- NbAl3 (I4/mmm), D022 structure, in hydrostatic tension: r2SCAN interatomic distance of the most elongated Nb-Al neighbor pair at 10% average linear strain 3.171 angstrom, interatomic distance of the most elongated Nb-Al neighbor pair at 12% average linear strain 3.232 angstrom, interatomic distance of the most elongated Nb-Al neighbor pair at 14% average linear strain 3.293 angstrom, interatomic distance of the most elongated Nb-Al neighbor pair at 16% average linear strain 3.354 angstrom, interatomic distance of the most elongated Nb-Al neighbor pair at 18% average linear strain 3.417 angstrom, interatomic distance of the most elongated Nb-Al neighbor pair at 20% average linear strain 3.480 angstrom